According to BEEF-vdW, Au_Pt in scandium platinum germanide (ScPtGe) in Pnma (substituted fraction x = 1/8) has a DOS near EF (about ±0.4 eV) of 0.433 states/eV per atom.
At the PBEsol level, Pd_Pt in Mg-Ir-Pt-Zn compound MgIrPtZn in F-43m (substituted fraction x = 1/8) shows a DOS near EF (about ±0.4 eV) of 0.297 states/eV per atom.
According to r2SCAN, Na_Fe in α-iron disilicide (x_Na = 12.5%) has a DOS near EF (about ±0.4 eV) of 0.266 states/eV per atom, a spin polarization near the Fermi level of 39.75 %, a total magnetic moment per cell of 3.204 Bohr magnetons and a largest single-site spin moment (m_max) of 0.891 Bohr magnetons.
At the HSE06 level, strontium gallium aluminum silicide (Sr2Ga6Al7Si) in Immm (small pair separation) shows a DOS near EF (about ±0.4 eV) of 0.245 states/eV per atom.
According to TASK, Bi_W (site 1 of 3) in vanadium tungsten nitride (VW3N4) in Pmm2 (substituted fraction x = 1/12) has a DOS near EF (about ±0.4 eV) of 0.455 states/eV per atom.
According to HSE06, V_La^{0} (site 3 of 3) in lanthanum bismuth nitride (La7Bi3N2) in I4/mmm (24-atom simulation cell) has a DOS near EF (about ±0.4 eV) of 0.551 states/eV per atom.
According to PBEsol, V_Pd^{0} in Pd-Ga-Al compound Pd6Ga8Al in R-3 (30-atom simulation cell) has a DOS near EF (about ±0.4 eV) of 0.280 states/eV per atom.
According to HSE06, VZrCN in R-3m has a DOS near EF (about ±0.4 eV) of 0.353 states/eV per atom.
At the HSE06 level, Cu_Ni in Pd-Ni-In compound PdNi4In in F-43m (x_Cu = 3.12%) shows a DOS near EF (about ±0.4 eV) of 0.586 states/eV per atom.
At the r²SCAN+SOC level, V_Cu^{0} in La-Ag-Cu-Zn compound LaAgCuZn3 in P-6m2 (36-atom simulation cell) shows a DOS near EF (about ±0.4 eV) of 0.487 states/eV per atom.
According to HSE06, S_Bi in Mg-Ag-Bi compound MgAgBi in P4/nmm (substituted fraction x = 1/8) has a DOS near EF (about ±0.4 eV) of 0.183 states/eV per atom.
According to PBEsol, the Ba-Pd-Zn compound BaPd2Zn2 in Fmmm has a DOS near EF (about ±0.4 eV) of 0.397 states/eV per atom, a νH of 0.388, a polycrystalline P-wave velocity of 3.252 km s⁻¹, a transverse acoustic velocity vT in polycrystalline form of 1.392 km s⁻¹ and an elastic-constant Debye temperature TD of 172.2 K.
According to PBEsol, Tl_Al in Au-Ag-Al compound Au5Ag4Al in P4/mmm (substituted fraction x = 1/4) has a DOS near EF (about ±0.4 eV) of 0.278 states/eV per atom.
At the r2SCAN level, Cd_Si in diiron silicide in P-3m1 (substituted fraction x = 1/12) (remark: doubtful) shows a DOS near EF (about ±0.4 eV) of 0.566 states/eV per atom, a spin polarization near the Fermi level of -9.36 %, a total magnetic moment per cell of 37.25 Bohr magnetons and a largest single-site spin moment (m_max) of 2.764 Bohr magnetons.
At the HISS level, Au_Ga^{0} (5-fold site) in Sr-Sc-Au-Ga compound Sr2ScAu4Ga3 in P-4m2 (30-atom simulation cell) shows a DOS near EF (about ±0.4 eV) of 0.402 states/eV per atom.
According to r2SCAN, a (001) slab of Ta-Ir compound TaIr in Pmma (9.6 Å thick film) has a DOS near EF (about ±0.4 eV) of 0.791 states/eV per atom.
According to HSEsol, HfSnS2Te2 in P-3m1 has a DOS near EF (about ±0.4 eV) of 0.155 states/eV per atom.
At the HSE06 level, the Hf-Zn-Ga compound Hf2Zn3Ga in Pmm2 shows a DOS near EF (about ±0.4 eV) of 0.345 states/eV per atom.
According to r2SCAN, Ru_Co (site 1 of 3) in Co-Ni-Al compound Co3NiAl3 in R3m (x_Ru = 16.7%) has a DOS near EF (about ±0.4 eV) of 0.754 states/eV per atom, a spin polarization near the Fermi level of -48.20 % and a largest single-site spin moment (m_max) of 1.780 Bohr magnetons.
At the PBEsol level, Ga2Al2AsSb3 in P3m1 shows a DOS near EF (about ±0.4 eV) of 0.050 states/eV per atom.
At the r²SCAN+SOC level, the Ta-Nb-Mo compound Ta6NbMo in Cmmm shows a DOS near EF (about ±0.4 eV) of 1.214 states/eV per atom.
According to TM, Sn_Al in scandium aluminum silicide (ScAl2Si) in P4/mmm (substituted fraction x = 1/16) has a DOS near EF (about ±0.4 eV) of 0.396 states/eV per atom.
At the PBEsol level, Hf_Ca in Ca2Pd4Ge3Si in C222 (substituted fraction x = 1/6) shows a DOS near EF (about ±0.4 eV) of 0.472 states/eV per atom.
At the PBEsol level, Ag_Rh (site 2 of 3) in strontium magnesium rhodium arsenide (Sr2MgRh4As3) in C222 (substituted fraction x = 1/12) shows a DOS near EF (about ±0.4 eV) of 0.573 states/eV per atom.
According to PBEsol, lanthanum indium oxide (LaInO) in P4/nmm has a DOS near EF (about ±0.4 eV) of 0.447 states/eV per atom.
At the PBEsol level, the Au-Cu-Zn compound Au5Cu6Zn in Immm shows a DOS near EF (about ±0.4 eV) of 0.297 states/eV per atom, a G_VRH of 37.17 GPa, a Hill-averaged Young's modulus of 103.7 GPa, a νH of 0.396, a polycrystalline P-wave velocity of 3.893 km s⁻¹ and a transverse acoustic velocity vT in polycrystalline form of 1.619 km s⁻¹.
At the HSE12s level, Ag substituting for Rh in RhPtGe2 in Pmn21 (1 in 8) shows a DOS near EF (about ±0.4 eV) of 0.202 states/eV per atom.
According to PBEsol+SOC, the Fe-Mn-Co-Ni compound FeMn2CoNi8 in P-31m has a DOS near EF (about ±0.4 eV) of 1.236 states/eV per atom, a largest single-site spin moment (m_max) of 2.842 Bohr magnetons and a magnitude of the largest atomic orbital magnetic moment of 0.054 Bohr magnetons.
At the LDA level, W_Zr in ordered Hf1.5Zr0.5Rh in P4mm (substituted fraction x = 1/4) shows a DOS near EF (about ±0.4 eV) of 0.734 states/eV per atom.
At the r²SCAN+SOC level, AuCu2In in I-4m2 shows a DOS near EF (about ±0.4 eV) of 0.282 states/eV per atom.
According to HSE06, V_Ca^{0} in calcium iridium platinum silicide (CaIrPtSi2) in P4/nmm (30-atom simulation cell) has a DOS near EF (about ±0.4 eV) of 0.311 states/eV per atom.
At the AM05 level, the Pt-Cu-Al compound Pt2CuAl in I4/mmm shows a DOS near EF (about ±0.4 eV) of 0.255 states/eV per atom.